Simulation summary

1. dissociative electron ionisation of an isolated MnI(CO)3 molecule into Mn(CO)3⁺, atomic iodine and 2 outgoing electrons: CCSD(T)//ωB97X-D3(BJ) (remark: not checked against measurements; some of this molecule's thresholds have a large triples correction; a ground state's spin is unsure) Eth (thermochemical, 0 K) 9.85 eV
2. gas-phase ion-pair formation e⁻ + SnCl(NMe2) → SnCl⁻ + NMe2⁺ (rearranged) + e⁻: ωB97M-V//ωB97X-D3(BJ) (remark: not checked against measurements) Eth (thermochemical, 0 K) 7.18 eV
3. the gas-phase ion-pair formation e⁻ + MnCp(CO)(NH3) → Mn(CO)(NH3)⁺ + Cp⁻ + e⁻: ωB97M-V//ωB97X-D3(BJ) (remark: not checked against measurements; a ground state's spin is unsure) Eth (thermochemical, 0 K) 6.87 eV
4. gas-phase ion-pair formation e⁻ + MeSH → SMe⁺ (rearranged) + H⁻ + e⁻, parent molecule: methanethiol: r2SCAN-D4//ωB97X-D3(BJ) (remark: not checked against measurements) Eth (thermochemical, 0 K) 10.85 eV